First-principles data

surface decomposition of AlHF* to AlF* + H* on the Al termination of RuAl(100); RPBE//rev-vdW-DF2; E<sub>a</sub> from the adsorbed reactant: 0.79 eV
SiH<sub>3</sub>Cl on the Si-terminated C49-TiSi<sub>2</sub>(021) surface (a < c < b); r2SCAN+rVV10//rev-vdW-DF2 (remark: the same calculation in rev-vdW-DF2 missed its lab check on binding energies); ΔG of adsorption at 200 °C and a pressure of 10 Pa, harmonic adsorbate model: 0.76 eV; ΔG of adsorption at 300 °C and a pressure of 10 Pa, harmonic adsorbate model: 1.00 eV; ΔG of adsorption at 400 °C and a pressure of 10 Pa, harmonic adsorbate model: 1.22 eV
CH<sub>2</sub> adsorbed on the Rh(111) surface precovered with 7.9 × 10^14 CH<sub>3</sub>/cm², simulation cell of 1.01 nm² in the surface plane; rev-vdW-DF2 (remark: this method missed its lab check on clean surfaces; the layer rearranges into a higher form than its reference, and a lower one may exist; the search may have missed a lower arrangement of the layer); formation energy referenced to gas-phase CH<sub>4</sub> and H<sub>2</sub>: 1.63 eV; adsorption energy penalty vs. the clean surface (positive = weaker binding): 0.96 eV
the gas-phase dissociative electron attachment e⁻ + RuFCl → RuF + Cl⁻; r2SCAN-D4//ωB97X-D3(BJ) (remark: not checked against measurements); thermochemical threshold at 0 K: 0.93 eV
HfO<sub>2</sub>(-111) (monoclinic, hydroxylated, 2.3 terminal OH nm⁻² + 2.3 bridging OH nm⁻²), surface O atom (bonded to 2 Hf, and to Hf of the adsorbate; 0.7 Å below the adsorbate-free surface's top heavy atom) beside the adsorbed product of the step O-H* + O-Hf(OMe)3* → (O)2Hf(OMe)2* + MeOH (earlier: Hf(OMe)4 monomer binds at O-H and loses OMe as MeOH), adsorbate coverage of 0.76 per nm²; HSE06 ΔSCF on r2SCAN+rVV10 geometries (remark: its lab check passed, but had no case like this; the product may have lower forms); binding energy E<sub>b</sub> of the oxygen 1s level with respect to the vacuum level of the surface without adsorbates (calibrated to one measured line): 535.24 eV; oxygen 1s core-electron binding energy shift (ΔCEBE) from the same level in the substrate: 0.04 eV
amorphous Al2O3 with 7.2 OH per nm², reaction W(CO)6 → W(CO)5* + CO, 1.11 nm² cell, gas at 10 Pa; transition-state theory on HSE06-D3(BJ)//r2SCAN+rVV10 (remark: r2SCAN+rVV10 missed its lab check on sticking probabilities; one patch of a glass that a learned potential made; other bonds change too; the slab has a lower form); common logarithm of the rate coefficient for the reverse process (per second) at 250 °C: 5.3; log10 of the reaction probability at 250 °C: -9.9
MgO (Fm-3m), interstitial N, in the lowest form on its migration path; r2SCAN (remark: a rival form or path lies close; not checked against measurements); lowest principal value of the elastic dipole tensor for q = -1, E<sub>F</sub> = E<sub>VBM</sub> (positive = expansive): 10.8 eV; P<sub>2</sub> (principal elastic dipole components ordered P<sub>1</sub> ≤ P<sub>2</sub> ≤ P<sub>3</sub>, positive = expansive), q = -1, E<sub>F</sub> = E<sub>VBM</sub>: 22.4 eV; P<sub>1</sub> in the -1 charge state for E<sub>F</sub> = E<sub>v</sub> (elastic dipole principal values ordered P<sub>1</sub> ≥ P<sub>2</sub> ≥ P<sub>3</sub>, positive for dilatation of the crystal): 23.0 eV
Ti(NH<sub>3</sub>)Br* dissociation to Ti(NH<sub>2</sub>)Br* + H* on the TiN(100) surface exposing both N and Ti; rev-vdW-DF2; d<sub>TS</sub>(N-H), breaking bond: 1.34 Å; magnitude of the imaginary frequency at the transition state in the rigid-slab approximation: 1369 1/cm; net adsorbate charge at the transition state from Bader analysis: 0.25 e; ZPE correction to the forward barrier: -0.13 eV
the transition state of the gas-phase ligand exchange Ir(acac)(CO)2 + Al(CH3)2Cl → IrCl(CO)2 + Al(acac)(CH3)2, singlet path, step 1 of 2; acac: acetylacetonate; ωB97X-D3(BJ); magnitude of ν<sub>imag</sub>: 66 1/cm; sum of Hirshfeld charges on the atoms of the first reactant: 0.19 e
wurtzite-structure AlN with 6.25% cation-site occupancy by silicon and 2.08% charge-compensating metal-site vacancies, 0 GPa, one Al<sub>44</sub>Si<sub>3</sub>N<sub>48</sub> quasirandom supercell, spatially uniform +P to −P switching through P6_3/mmc; HSE06 on r2SCAN+rVV10 geometries (remark: not checked against measurements); activation barrier for ferroelectric switching: 217.8 meV per formula unit
interstitial Se inside the layer in free-standing monolayer 2H-MoSe2; rev-vdW-DF2 (remark: the same atoms are lower as another defect; its spin or shape changed in this method; such values missed their lab check); E(0/-1) - E<sub>VBM</sub>: 1.58 eV; E<sub>CBM</sub> - E(0/-1): -0.08 eV; Fermi-level position of the 0/-1 charge-state transition, with the vacuum level as zero: -3.96 eV
bare Cu(111), (cyclopentadienyl)tris(dimethylamido)hafnium adsorbed on a full inhibitor layer of diethyl sulfide (bound by Et2S → C4H9S* + ½ H2; 2.7 per nm²), less one molecule per cell,, 1.48 nm² cell; transition-state theory on optB88-vdW//r2SCAN+rVV10 (remark: not checked against measurements; with estimated vibrations); Arrhenius activation energy for molecular desorption (250 °C): 1.06 eV; decadic logarithm of the molecular desorption rate constant in s⁻¹ at 150 °C: 6.4; decadic logarithm of the molecular desorption rate constant in s⁻¹ at 250 °C: 8.9; decadic logarithm of the molecular desorption rate constant in s⁻¹ at 350 °C: 10.5